MgY2Ni9 (space group R3m), (10-10) in-plane biaxial strain of +1.5%
functional: DFT-PBEsol
electronic DOS in a window of about ±0.4 eV centered on the Fermi energy: 1.038 states/eV per atom
spin polarisation of the electronic states near the Fermi level: -16.07 %
largest local magnetic moment (spin contribution): 0.217 Bohr magnetons
ΔE vs. the undeformed cell: 4.576 meV/atom
half-trace of the in-plane stress tensor (compression negative): 3.527 GPa

Ni9InSn2 (space group P4/mmm)
functional: DFT (r2SCAN)
electronic DOS in a window of about ±0.4 eV centered on the Fermi energy: 0.738 states/eV per atom
spin polarisation of the electronic states near the Fermi level: -29.17 %
largest local magnetic moment (spin contribution): 0.307 Bohr magnetons

Sn3Si5C6Ge2 (space group P3m1), (0001) in-plane biaxial strain of +1.6%
functional: DFT (r2SCAN)
electronic DOS in a window of about ±0.4 eV centered on the Fermi energy: 0.100 states/eV per atom

CrPd8 (space group I4/mmm), treated as non-magnetic
functional: DFT-PBEsol
electronic DOS in a window of about ±0.4 eV centered on the Fermi energy: 1.540 states/eV per atom
energy relative to the FM-initialized state: 340.1 meV per Cr atom

AgAu7CuSn2 (space group Cm), ε_[100] = -1.5%, uniaxial
functional: DFT-PBEsol
electronic DOS in a window of about ±0.4 eV centered on the Fermi energy: 0.316 states/eV per atom
ΔE vs. the undeformed cell: 0.503 meV/atom
longitudinal stress in uniaxial tension (+) or compression (−): -0.598 GPa

MnGa2BiO8 (space group Cmmm)
functional: DFT (LDA)
electronic DOS in a window of about ±0.4 eV centered on the Fermi energy: 0.297 states/eV per atom
spin polarisation of the electronic states near the Fermi level: 52.63 %
largest local magnetic moment (spin contribution): 1.866 Bohr magnetons

Mn3Co2PtNi2 (space group Fmm2), (001) in-plane biaxial strain of -1.2%
functional: DFT (r2SCAN)
remark: doubtful: it relaxed to a cell whose proportions differ from the given one's by over 8%
electronic DOS in a window of about ±0.4 eV centered on the Fermi energy: 0.632 states/eV per atom
largest local magnetic moment (spin contribution): 3.784 Bohr magnetons
ΔE vs. the undeformed cell: 2.820 meV/atom
half-trace of the in-plane stress tensor (compression negative): -3.156 GPa

Fe2Ni9Ge (space group P4/mmm)
functional: r²SCAN+rVV10
electronic DOS in a window of about ±0.4 eV centered on the Fermi energy: 0.572 states/eV per atom
spin polarisation of the electronic states near the Fermi level: -48.28 %
largest local magnetic moment (spin contribution): 3.228 Bohr magnetons